Simulation summary

Crystal; Space group; Functional; Largest atomic moment [μB]; Magnetisation [T]; Size of the spin polarisation at Fermi level [%]; Lead of parallel spins over the best other order [meV per magnetic atom]
Gd2Ni2In; Cmmm; DFT-r2SCAN; 7.09; 0.00; 0.00; -6